Q: What does transition-state theory on rev-vdW-DF2//r²SCAN+rVV10 give for the reaction Ru(acac)2(CO)2 → Ru(acac)(CO)2* + acac* (Ru(acac)2(CO)2 = bis(acetylacetonato)dicarbonylruthenium) on clean (111) surface of copper (1.48 nm² supercell, gas pressure 10 Pa) (remark: this method missed its lab check on sticking probabilities; a higher saddle may lie on the way; the adsorbed molecule has a nearly broken bond)?
A: The Arrhenius Ea of the reaction from the adsorbed state at 250 °C is 0.22 eV, the log10 of the forward rate constant from the adsorbed state (s⁻¹) at 250 °C is 10.5 and the log10 of the forward rate per site in s⁻¹ at 250 °C, ignoring the reverse reaction is 4.1.

Q: What does transition-state theory on optB88-vdW//r²SCAN+rVV10 give for the reaction Hf(NMe2)4 → HfC8H24N4(H)* (in which the surface's O-H bond parts, with what it took from the surface in brackets; Hf(NMe2)4 = tetrakis(dimethylamido)hafnium) at a full inhibitor layer of CF3C2H4SH (bound by CF3C2H4SH + OH* → C3H4SF3* + H2O; 3.3 per nm²) on amorphous HfO2 with 6.7 OH/nm² (1.19 nm² supercell, gas pressure 10 Pa) (remark: not checked against measurements; from a constrained structure, not a true saddle; one patch of a glass that a learned potential made; with estimated vibrations)?
A: The Arrhenius Ea of the reaction from the adsorbed state at 250 °C is 0.29 eV, the log10 of the forward rate constant from the adsorbed state (s⁻¹) at 250 °C is 7.1, the log10 of the reverse rate constant in s⁻¹ at 250 °C is 7.3 and the log10 of the forward rate per site in s⁻¹ at 250 °C, ignoring the reverse reaction is 1.2.

Task: estimate the transition-state theory on r²SCAN+rVV10 result for the reaction HfI4 → HfI4* (between the inhibitors) at a full inhibitor layer of 3-hexyne (bound by hexyne → C6H9* + ½ H2; 3.2 per nm²), less one molecule per cell, on clean (0001) surface of ruthenium (1.57 nm² supercell, gas pressure 10 Pa) (remark: not checked against measurements; from a constrained structure, not a true saddle; the inhibitors move aside, over an unknown barrier; the top may be a constrained point on the way into the layer; with estimated vibrations).
Answer: Arrhenius Ea of the reaction from the adsorbed state at 250 °C 0.33 eV and log10 of the prefactor of the reaction from the adsorbed state in s⁻¹ at 250 °C 12.7

Task: estimate the transition-state theory on r²SCAN+rVV10 result for the reaction SnCl4 → SnCl3* + Cl* (opening one of the surface's Si-Si bonds) on 2×1-reconstructed Si(100) with both atoms of each dimer terminated by one Cl apiece (1.18 nm² supercell, gas pressure 10 Pa) (remark: this method missed its lab check on sticking probabilities; an approximate top, which may be no true saddle; its electronic state is in doubt; with estimated vibrations).
Answer: Arrhenius Ea of the reaction from the adsorbed state at 250 °C 2.03 eV, log10 of the forward rate constant from the adsorbed state (s⁻¹) at 250 °C -6.8, log10 of the reverse rate constant in s⁻¹ at 250 °C 8.1 and log10 of the forward rate per site in s⁻¹ at 250 °C, ignoring the reverse reaction -16.6

Task: estimate the transition-state theory on HSE06-D3(BJ)//r²SCAN+rVV10 result for the reaction O-H* + HfCl4 → O-HfCl3* + HCl at a full inhibitor layer of (dimethylamino)dimethyl(3,3,3-trifluoropropyl)silane (bound by SiMe2(C2H4CF3)(NMe2) + H* → SiC5H10F3* + C2H7N; 2.1 per nm²) on amorphous SiO2 with 4.1 OH per nm² (1.45 nm² cell, gas at 10 Pa) (remark: not checked against measurements; one patch of a glass that a learned potential made; the slab has a lower form; with estimated vibrations).
Answer: Arrhenius Ea of the reaction from the adsorbed state at 250 °C 0.90 eV, log10 of the forward rate constant from the adsorbed state (s⁻¹) at 250 °C 4.4, log10 of the reverse rate constant in s⁻¹ at 250 °C 10.9 and log10 of the fraction of impinging molecules that react at 250 °C -6.9

Task: estimate the transition-state theory on optB88-vdW//r²SCAN+rVV10 result for the reaction MoCl5 → MoCl4* + Cl* at a full inhibitor layer of 1,2-ethanedithiol (bound by ethanedithiol → C2H5S2* + ½ H2; 3.4 per nm²), less one molecule per cell, on clean (110) surface of tungsten (1.48 nm² supercell, gas pressure 10 Pa) (remark: not checked against measurements; an unconfirmed saddle; other bonds change too; the inhibitors move aside, over an unknown barrier; with estimated vibrations).
Answer: Arrhenius Ea of the reaction from the adsorbed state at 400 °C 0.13 eV, log10 of the forward rate constant from the adsorbed state (s⁻¹) at 400 °C 12.2, log10 of the reverse rate constant in s⁻¹ at 400 °C 8.9 and log10 of the forward rate per site in s⁻¹ at 400 °C, ignoring the reverse reaction 4.1

Q: What does transition-state theory on r²SCAN+rVV10 give for the reaction [C6H6N]* + Ru(tmm)(CO)3 → [C6H6N]Ru(tmm)(CO)2* + CO (Ru(tmm)(CO)3 = tricarbonyl(trimethylenemethane)ruthenium) at a full inhibitor layer of aniline (bound by aniline → C6H6N* + H*; 2.7 per nm²) on bare amorphous Al2O3 (1.11 nm² cell, gas at 10 Pa) (remark: not checked against measurements; an unconfirmed saddle; one patch of a glass that a learned potential made; with estimated vibrations)?
A: The Arrhenius Ea of the reaction from the adsorbed state at 250 °C is 2.19 eV, the log10 of the prefactor of the reaction from the adsorbed state in s⁻¹ at 250 °C is 14.1, the log10 of the forward rate constant from the adsorbed state (s⁻¹) at 250 °C is -7.0, the log10 of the reverse rate constant in s⁻¹ at 250 °C is 7.5 and the log10 of the fraction of impinging molecules that react at 250 °C is -16.2.

Task: estimate the transition-state theory on rev-vdW-DF2//r²SCAN+rVV10 result for the reaction MoCl5 → MoCl4* + Cl* at a full inhibitor layer of butylphosphonic acid (bound by BuPO3H2 → PC4H10O3* + H*; 2.8 per nm²), less one molecule per cell, on wurtzite CoO(0001) with 5.7 bridging OH per nm² (a model of cobalt's native oxide) (1.40 nm² cell, gas at 10 Pa) (remark: not checked against measurements; from a constrained structure, not a true saddle; its electronic state is in doubt; this method nearly closes the oxide's gap; with estimated vibrations).
Answer: Arrhenius Ea of the reaction from the adsorbed state at 400 °C 0.13 eV, log10 of the forward rate constant from the adsorbed state (s⁻¹) at 400 °C 12.2 and log10 of the forward rate per site in s⁻¹ at 400 °C, ignoring the reverse reaction 4.1